Computed values

| formula | symmetry | case | method | remark | principal ⁵¹V hyperfine value (smallest in size) [MHz] | principal ⁵¹V hyperfine value (middle in size) [MHz] | principal ⁵¹V hyperfine value (largest in size) [MHz] | core-polarization part of the isotropic ⁵¹V hyperfine coupling [MHz] |
|---|---|---|---|---|---|---|---|---|
| 4H-SiC | P63mc | vanadium (V, which isn't a vacancy) on Si's site next to interstitial F, 4H polytype, charge -2, spin 1, on the hexagonal site of Si, about Cs symmetry, nucleus: V with 1 F at 1.92 Å and 4 C at 2.03 to 2.09 Å, part of the defect and with the most spin | HSE06 | transition-metal guests' couplings missed their lab check; the orbital term is left out, and may be large | -59.8 | -82.0 | -85.4 | -233 |